1. tetragonal ZrSiSe (P4/nmm, no. 129), isolated P solute atom: r2SCAN (remark: it replaces Si; with a chemical potential of -0.46 eV for the replaced atom) solution enthalpy referenced to the pure solute element -0.80 eV
2. ω-Zr (P6/mmm), dilute Cu solute: r2SCAN (remark: it replaces Zr) solution enthalpy referenced to the pure solute element 0.55 eV, E_sol at the solubility limit 0.94 eV, volume change -9.6 Å³ per solute atom
3. tetragonal Au2SrSi2 (I4/mmm, no. 139), isolated Mg solute atom: r2SCAN (remark: it replaces Au; with a chemical potential of -0.38 eV for the replaced atom) solution enthalpy referenced to the pure solute element -0.41 eV
4. beta-Ta2N, isolated Mo solute atom: r2SCAN (remark: it replaces Ta; with a chemical potential of -0.39 eV for the replaced atom) solution enthalpy referenced to the pure solute element 0.69 eV